compound	case	method	local moment μ(AlH) (within atomic spheres, t = 114.55 fs) [Bohr magnetons]
clean Al(111) surface after addition of 3.6 H/nm²	recoil ejection of AlH from the surface, AlH group with 6 Al–Al bonds to the solid and its Al at 1.61 Å below the outermost atom, launched as a whole with 3.645 eV along the outward normal, 0.83 nm² surface cell, T = 0 K, single trajectory	r²SCAN molecular dynamics	0.00